First-principles data

According to DFT (PBEsol), the (10-10) face of wurtzite SiGe (10.2 Å film, hydrogen-capped) has a surface energy relative to the bulk and H2 molecules of 0.243 J/m².